First-principles data

Compound, Symmetry, System, Functional, off-center displacement of Ga (charge state +1) [Å]
rhombohedral BaTiO3, R3m, Ga incorporated on the Ti sublattice, DD-RSH-CAM, 0.39